Computed values

r²SCAN+rVV10 shifted to the HSE06 gap gives KSr₂PuCl₈ (P2/m, #10) a direct-transition absorption onset at α = 1 × 10⁴ cm⁻¹ of 5.96 eV, a calculated absorption onset energy minus bandgap of 2.29 eV, a direct-transition absorption onset at α = 10 × 10⁴ cm⁻¹ of 6.23 eV, an optical absorption coefficient for vertical transitions at a wavelength of 589 nm of 0.00 per μm and a η_max of an ideal 0.5 μm thick solar cell (direct transitions only) of 0.0 %.
r²SCAN+rVV10 shifted to the HSE06 gap gives C17H14ClNO (P21) a direct-transition absorption onset at α = 1 × 10⁴ cm⁻¹ of 4.33 eV, a calculated absorption onset energy minus bandgap of 0.08 eV, a direct-transition absorption onset at α = 10 × 10⁴ cm⁻¹ of 4.47 eV, an optical absorption coefficient for vertical transitions at a wavelength of 589 nm of 0.00 per μm and a η_max of an ideal 0.5 μm thick solar cell (direct transitions only) of 0.0 %.